crystal, space group, case, functional, result
SnGe (0001) surface, "R-3m, rhombohedral", "7.1 Å film, hydrogen-capped", PBE+D3(BJ), calculated electronic band gap 0.24 eV
GdPt3, Pm-3m, "(111) surface, 9.4 Å film", r2SCAN, density of electronic states g(E) within roughly 0.2 eV on either side of the Fermi level 0.817 states/eV per atom; spin polarization around the Fermi energy 5.82 %; largest local magnetic moment (spin contribution) 7.038 μ_B